Crystal & Space group & Theory & Formation energy from the elements [eV atom⁻¹] \\
\hline
CaP & P$\bar{6}$m2, #187 & r2SCAN meta-GGA & -1.24 \\
CuPtSr$_{2}$ & Amm2, #38 & r2SCAN meta-GGA & -0.53 \\